Compound  Space group  System  Functional  Variation of the optical absorption onset with polarisation [eV]  Optical absorption coefficient α at 589 nm [per μm]  Photovoltaic efficiency limit for an absorber thickness of 500 nm [%]  High-frequency dielectric constant ε∞ in the independent-particle approximation  Abbe number
Ac7Ca14I28NP6  P3  gap: HSE06, wavelength: 589, thickness: 500  r2SCAN with independent particles and HSE06's gap  0.01  0.00  5.0  4.40  9.6